Calculated properties

1. gaseous Ni(OAc)2, name: bis(acetato)nickel: binary-encounter-Bethe (BEB) theory on Hartree-Fock orbitals with an ωB97M-V threshold (remark: not checked against measurements; a ground state's spin is unsure) electron-impact TICS at 12 eV 0.0354 Å², electron-impact TICS at 15 eV 0.706 Å², electron-impact TICS at 20 eV 3.24 Å²
2. 4H-SiC (P63mc), Al on Si's site next to Mg on Si's site, 4H polytype, charge 0, spin 3/2, on the hexagonal site of Si and the quasi-cubic site of Si, about Cs symmetry, nucleus: Mg with 4 C at 2.10 to 2.13 Å, part of the defect, 2.1 Å from the atom with the most spin: PBEsol on HSE06 geometries (remark: the isotropic part lacks core polarization) ²⁵Mg isotropic hyperfine coupling constant 2.48 MHz, ²⁵Mg axial hyperfine parameter b (A∥ = a + 2b) -0.35 MHz
3. W at the Σ7 (321)[-111] symmetric tilt grain boundary in fcc Cu, one solute atom per 0.96 nm²: RPBE (remark: only its sign in r2SCAN was checked against measurements) Rice-Wang ΔW_sep per solute, most favorable free-surface site on either side of the fracture (< 0 embrittling) -0.08 eV
4. the reaction TaI5* → TaI4* + I* on Si-terminated TaSi2(10-12) precovered with 11.8 Si per nm², 1.53 nm² cell: rev-vdW-DF2 (remark: the saddle has no imaginary mode on a rigid slab) d_TS(Ta-I), breaking bond 3.50 Å, q_ads(TS), net Bader charge -0.42 e, ZPE difference between transition state and initial state -0.01 eV